Computed values

Formula & Symmetry & Case & Theory & Remark & Result \\
\hline
MgCdZn4Se6 & #156 & - & hybrid DFT (HSE06) & - & calculated minimum direct energy gap 1.988 eV; directional harmonic mean hole mass ⟨1/m_h*⟩⁻¹ 0.453 m0 \\
Ga2B3N5 & #8 & ε_biax = -0.75% in the (010) plane & GW (G0W0@r2SCAN) & - & calculated minimum direct energy gap 5.266 eV \\
AlPb2NbO6 & #38 & - & mBJ & - & calculated minimum direct energy gap 1.919 eV \\
C9H3Br2NO2S & #15 & - & HSE06+D3(BJ) & - & calculated minimum direct energy gap 3.729 eV \\
Sn5SSe3Te & I4mm & at 1 GPa & DFT (PBEsol) & doubtful: the gap is so narrow that the bands may be crossed or inverted & calculated minimum direct energy gap 0.154 eV \\
Cu2CaSiS3Se & #8 & - & evGW0@r2SCAN & - & calculated minimum direct energy gap 2.744 eV \\
UCd2O5 & #15 & ε_biax = +3% in the (001) plane & DFT (PBEsol) & - & calculated minimum direct energy gap 1.959 eV \\
SnSiO4 & #149 & ε_biax = -1.5% in the (0001) plane & PBEsol0 & doubtful: the cell's symmetry or starting geometry may have kept it from a lower structure & calculated minimum direct energy gap 4.409 eV \\
C7H7ClN2S & #2 & under an applied pressure of 2 GPa & HSE06+D3 & - & calculated minimum direct energy gap 4.384 eV \\
LiNa2VSe4 & #121 & - & DFT (PBEsol) & - & calculated minimum direct energy gap 0.699 eV \\
Bi3SbSe2Te4 & #6 & - & r2SCAN50 & - & calculated minimum direct energy gap 2.186 eV \\
BaCaAl4O8 & #6 & ε_biax = -0.75% in the (100) plane & hybrid DFT (HSE06) & - & calculated minimum direct energy gap 6.198 eV; median optical transition energy 14.00 eV; strain energy per atom 1.221 meV atom⁻¹; average in-plane stress (σ_xx + σ_yy)/2 (tensile > 0) -2.061 GPa \\
C5H8S3 & #15 & - & rVV10 & - & calculated minimum direct energy gap 2.201 eV \\
C3H12TlN & #160 & under an applied pressure of 3 GPa & GW (G0W0@PBEsol) & - & calculated minimum direct energy gap 6.708 eV \\
HfSeTe & #11 & - & HSE03 & - & calculated minimum direct energy gap 0.423 eV \\
AgC4N3 & #46 & - & HSE06+D3(BJ) & - & calculated minimum direct energy gap 4.724 eV \\